TiBr4/Al(C2H5)3 thermal ALD of Al3Ti (TiBr4 dosed first) on Al-terminated Al3Ti(110), doses: 10 Pa for 2 s then 100 Pa for 10 s, with 5 s purges / a mean-field microkinetic model on RPBE//rev-vdW-DF2 (worse than guessing on published processes) (remark: this model missed its lab check; saturation is unsure, as dense layers rebuild the surface; etching; that may be false, as this functional puts deposition too far uphill; the amount may depend on the film's assumed reach) / net Al growth per cycle (300 °C): -11 atoms/nm² / net Ti growth per cycle (300 °C): -3.8 atoms/nm²
thermal ALD of RuAl on Al-terminated RuAl(100) from Ru(tmm)(CO)3, then Al(CH3CH(CH2)CH3)3, doses: 10 Pa for 2 s then 100 Pa for 10 s, with 5 s purges, tmm: trimethylenemethane / a mean-field microkinetic model on optB88-vdW//rev-vdW-DF2 (worse than guessing on published processes) (remark: this model missed its lab check; growth from the precursor alone may be false; the model has no sink for the precursor's carbon, so any that stays limits growth; no growth of RuAl, with solid Al2O3 favoured; that may be false, as this functional puts deposition too far uphill; the co-reactant alone keeps depositing its own metal; not yet steady) / net Al growth per cycle (200 °C): 0.14 atoms/nm² / net Ru growth per cycle (200 °C): 0.00 atoms/nm²
NiAl-on-NiAl(110) atomic layer deposition (thermal, Ni(CH2CHCH2)2 → AlH3(N(CH3)3), Al/Ni-terminated substrate), doses: 10 Pa for 2 s then 100 Pa for 10 s, with 5 s purges / a mean-field microkinetic model on r2SCAN+rVV10//rev-vdW-DF2 (worse than guessing on published processes) (remark: this model missed its lab check; growth from the precursor alone may be false; the model has no sink for the precursor's carbon, so any that stays limits growth; no growth of NiAl, with solid C favoured; that may be false, as this functional puts deposition too far uphill; the co-reactant alone keeps depositing its own metal; not yet steady) / net Al growth per cycle (100 °C): 0.18 atoms/nm² / net Ni growth per cycle (100 °C): 0.00 atoms/nm²
thermal ALD of Al3Sc on Al/Sc-terminated Al3Sc(111) from ScCp3, then Al(CH3)3, doses: 10 Pa for 2 s then 100 Pa for 10 s, with 5 s purges / a mean-field microkinetic model on optB88-vdW//rev-vdW-DF2 (worse than guessing on published processes) (remark: this model missed its lab check; the precursor already loosens a ligand as it lands; the model has no sink for the precursor's carbon, so any that stays limits growth; no growth of Al3Sc, with solid C favoured; that may be false, as this functional puts deposition too far uphill) / net Al growth per cycle (200 °C): 0.00 atoms/nm² / net Sc growth per cycle (200 °C): 0.00 atoms/nm² / net Al growth per cycle (300 °C): 0.00 atoms/nm² / net Sc growth per cycle (300 °C): 0.00 atoms/nm²
thermal ALD of CuAl2 on Al-terminated θ-CuAl2(001) from [Cu(iPr-amd)]2, then AlH(CH3)2, doses: 10 Pa for 2 s then 100 Pa for 10 s, with 5 s purges, iPr-amd: N,N'-diisopropylacetamidinate / a mean-field microkinetic model on r2SCAN+rVV10//rev-vdW-DF2 (worse than guessing on published processes) (remark: this model missed its lab check; the precursor already loosens a ligand as it lands; the model has no sink for the precursor's carbon, so any that stays limits growth; saturation is unsure, as dense layers rebuild the surface; the cycles deposit an excess of the co-reactant's metal, off the film's composition, with solid AlN favoured; the co-reactant alone keeps depositing its own metal) / net Al growth per cycle (100 °C): 430 atoms/nm² / net Cu growth per cycle (100 °C): 0.47 atoms/nm² / net Al growth per cycle (400 °C): 4.6e+06 atoms/nm² / net Cu growth per cycle (400 °C): 0.16 atoms/nm²
thermal ALD of CoAl on Al/Co-terminated CoAl(110) from CoCp2, then AlH(CH3)2, doses: 10 Pa for 2 s then 100 Pa for 10 s, with 5 s purges / a mean-field microkinetic model on rev-vdW-DF2 (worse than guessing on published processes) (remark: this model missed its lab check; the model has no sink for the precursor's carbon, so any that stays limits growth; the cycles deposit an excess of the co-reactant's metal, with solid C favoured) / net Al growth per cycle (200 °C): 2.1 atoms/nm² / net Co growth per cycle (200 °C): 0.00 atoms/nm²
thermal RhAl ALD (starting surface: Al/Rh-terminated RhAl(110), dose order: Rh(acac)3, Al(CH3)3, H2), doses: 10 Pa for 2 s then 100 Pa for 10 s then 100 Pa for 10 s, with 5 s purges, acac: acetylacetonate / a mean-field microkinetic model on RPBE//rev-vdW-DF2 (worse than guessing on published processes) (remark: this model missed its lab check; the model has no sink for the precursor's carbon, so any that stays limits growth; no growth of RhAl; that may be false, as this functional puts deposition too far uphill) / net Al growth per cycle (200 °C): 0.00 atoms/nm² / net Rh growth per cycle (200 °C): 0.00 atoms/nm²
ABC-type thermal IrAl ALD on Al/Ir-terminated IrAl(110) (A = IrCl(CO)3, B = Al(N(CH3)2)3, C = H2), doses: 10 Pa for 2 s then 100 Pa for 10 s then 100 Pa for 10 s, with 5 s purges / a mean-field microkinetic model on rev-vdW-DF2 (worse than guessing on published processes) (remark: this model missed its lab check; growth from the precursor alone may be false; the model has no sink for the precursor's carbon, so any that stays limits growth; saturation is unsure, as dense layers rebuild the surface; by-products leave only because the model's crowding weakens their binding; self-limited growth, off the film's composition, with solid C favoured; not yet steady) / net Al growth per cycle (100 °C): 0.00 atoms/nm² / net Ir growth per cycle (100 °C): 0.26 atoms/nm²
thermal ALD of Al3Ta on Al-terminated Al3Ta(110) from Ta(N(CH3)2)5, then Al(N(CH3)2)3, then H2, doses: 10 Pa for 2 s then 100 Pa for 10 s then 100 Pa for 10 s, with 5 s purges / a mean-field microkinetic model on optB88-vdW//rev-vdW-DF2 (worse than guessing on published processes) (remark: this model missed its lab check; the model has no sink for the precursor's carbon, so any that stays limits growth; no growth of Al3Ta, with solid AlN favoured; that may be false, as this functional puts deposition too far uphill) / net Al growth per cycle (100 °C): 0.00 atoms/nm² / net Ta growth per cycle (100 °C): 0.00 atoms/nm² / net Al growth per cycle (300 °C): 0.00 atoms/nm² / net Ta growth per cycle (300 °C): 0.00 atoms/nm²
thermally activated atomic layer deposition of TiAl on (110)-oriented, aluminum-terminated gamma TiAl via a TiCl4–AlH(CH3)2 pulse sequence, doses: 10 Pa for 2 s then 100 Pa for 10 s, with 5 s purges / a mean-field microkinetic model on RPBE//rev-vdW-DF2 (worse than guessing on published processes) (remark: this model missed its lab check; some by-products' volatility is assumed; saturation is unsure, as dense layers rebuild the surface; no growth of TiAl, with solid TiH2 favoured; that may be false, as this functional puts deposition too far uphill) / net Al growth per cycle (100 °C): -0.061 atoms/nm² / net Ti growth per cycle (100 °C): -0.061 atoms/nm²